DFT results

PBE predicts that the hafnium titanium oxide Hf2TiO6 [No. 164] (remark: doubtful: it includes the strain energy of another functional's geometry) has a formation energy of -3.25 eV/atom.

PBE predicts that the scandium yttrium tantalum oxide ScYTa2O8 [No. 5] has a formation energy of -3.18 eV/atom.

MACE-MPA-0 (machine-learned potential) gives Ge3ZrHf2O9 [No. 123] a formation energy of -2.23 eV/atom.

RPBE predicts that Pb2BiSbS6 [No. 12] has a formation energy of -0.27 eV/atom.

r²SCAN gives Sr2ZrMnO6 [P4/mmm] (remark: not the ground state; doubtful: it includes the strain energy of another functional's geometry) a formation energy of -3.07 eV/atom.

PBE gives the lutetium scandium tantalum selenide LuScTa2Se8 [No. 8] a formation energy of -0.93 eV/atom.

PBE gives SrCaPCl [No. 123] (remark: doubtful: it includes the strain energy of another functional's geometry) a formation energy of -1.60 eV/atom.

SCAN predicts that Ca6SnSiN2 [Fm-3m] has a formation energy of -0.85 eV/atom.

RPBE predicts that the zirconium hafnium nitride ZrHfN [No. 31] (remark: doubtful: it includes the strain energy of another functional's geometry) has a formation energy of -1.13 eV/atom.

PBE+U predicts that the sodium cobalt chromium oxide NaCoCrO4 [No. 59] has a formation energy of -1.80 eV/atom.

PBE predicts that ordered Ta0.5Nb0.5P [No. 187] (remark: doubtful: it includes the strain energy of another functional's geometry) has a formation energy of -0.98 eV/atom.

WC gives Mn2Ag4GaSi [R-3m] (remark: doubtful: it includes the strain energy of another functional's geometry) a formation energy of 0.17 eV/atom.

LDA gives CuFeSe2 [R-3m] (started as R-3m) (remark: doubtful: it includes the strain energy of another functional's geometry) a formation energy of -0.07 eV/atom.

PET-OMat-S (machine-learned potential) predicts that MoSeTe [P-6m2] (remark: doubtful: it includes the strain energy of another functional's geometry) has a formation energy of -0.44 eV/atom.

PBE predicts that ordered IrGe0.5Si0.5 [No. 123] (remark: doubtful: it includes the strain energy of another functional's geometry) has a formation energy of -0.20 eV/atom.

PBE+U predicts that FeIn2O4 [Imma] has a formation energy of -1.83 eV/atom.